DFT results

According to MACE-MPA-0 (machine-learned potential), Ta2AgKO6 (P4/mmm, #123) ((1,1) superlattice) has a ΔE_f of -2.48 eV per atom. At the r²SCAN level, CaSrN (P2/c, #13) ((2,2) superlattice) shows a ΔE_f of -0.80 eV per atom. According to GGA-PBEsol, PbSnSi2Ge4 (P3m1, #156) ((1,1) superlattice) has a ΔE_f of 0.18 eV per atom. At the GGA-PBEsol level, CdCaAsH (P4/mmm, #123) ((1,1) superlattice) shows a ΔE_f of -0.31 eV per atom.